Formula  Symmetry  Case  Method  Remark  Surface energy [J/m2]
Nd<sub>3</sub>YAl<sub>4</sub>O<sub>12</sub>(01-12) slab  R-3c, rhombohedral  -  DFT-r2SCAN  -  1.59
ZnGa<sub>5</sub>HfN<sub>7</sub>(110) slab  Cm, monoclinic  -  DFT-r2SCAN  may be polar  2.09
KTlAl2As4S10  P1  (1-10) surface  DFT-r2SCAN  -  0.33
RuSi  Pnma  (011) surface  DFT-PBEsol  -  2.19
Ba6Sr4V6O25  P3  (10-11) surface  DFT-r2SCAN  -  0.65
LaBiAl<sub>2</sub>O<sub>6</sub>(2-1-13) slab  R3, rhombohedral  -  DFT-r2SCAN  -  1.29
OsIrSiP7  P1  (14-1) surface  DFT-r2SCAN  may be polar  1.43
CaLaGe<sub>3</sub>(021) slab  Fddd, orthorhombic  -  DFT-r2SCAN  perhaps lowered by a distortion  0.70
Ag<sub>2</sub>CuO<sub>4</sub>(001) slab  I4<sub>1</sub>/a, tetragonal  -  r2SCAN+U+rVV10  -  0.62
CoAl3O6  R-3c  (12-32) surface, no spin  r2SCAN+U  -  2.28
B3 beryllium telluride(110) slab  -  -  r2SCAN+rVV10  -  0.59
YCoSi<sub>2</sub>(10-12) slab  P6<sub>3</sub>/mmc, hexagonal  NSP calculation  DFT-r2SCAN  -  1.64
Hg<sub>2</sub>CdZnS<sub>4</sub>(100) slab  Pmm2, orthorhombic  -  DFT-r2SCAN  -  0.45
CuPS(100) slab  Pnma, orthorhombic  -  DFT-r2SCAN  -  0.47
tin(IV) chloride(111) slab  P2<sub>1</sub>/c, monoclinic  -  r2SCAN+rVV10  -  0.10
PaCoSn(100) slab  F-43m, cubic  NSP calculation  DFT-r2SCAN  may be polar  1.53
Li<sub>2</sub>CuGaAl<sub>2</sub>Ge<sub>6</sub>N<sub>12</sub>(120) slab  Pc, monoclinic  -  DFT-r2SCAN  may be polar  1.91
GaAl<sub>2</sub>GeSiAs<sub>3</sub>(11-20) slab  R3m, rhombohedral  -  DFT-r2SCAN  -  0.97
Y8AuIn7O24  P-1  (1-10) surface  DFT-r2SCAN  -  1.11
Li<sub>3</sub>Ag<sub>2</sub>AuGa<sub>4</sub>Al<sub>2</sub>O<sub>12</sub>(110) slab  C2/m, monoclinic  -  DFT-r2SCAN  -  1.48
manganese aluminum(102) slab  Pmma, orthorhombic  -  DFT-r2SCAN  -  1.70
Tb2Ni2O7  Fd-3m  (110) surface, no spin  DFT-r2SCAN  -  1.94
HfTi<sub>2</sub>N<sub>3</sub>(102) slab  Pnma, orthorhombic  -  DFT-r2SCAN  -  1.62
NaGdPd<sub>14</sub>S<sub>16</sub>(130) slab  C2, monoclinic  -  DFT-r2SCAN  -  0.91